First-principles data

Cu2ZnIn2Se3S2 (space group Cm) by DFT (LDA) (remark: doubtful: it includes the strain energy of another functional's geometry) → energy of mixing from Cu2ZnIn2S5 and Cu2ZnIn2Se5 in the Cm structure 1.734 meV/atom